First-principles data

formula  symmetry  theory  result
Lu2Br2Cl  C2/m  DFT-r2SCAN  average electron effective mass 1.77 m₀
ZnGa2  P4/mmm  DFT-r2SCAN  formation energy per atom 0.07 eV per atom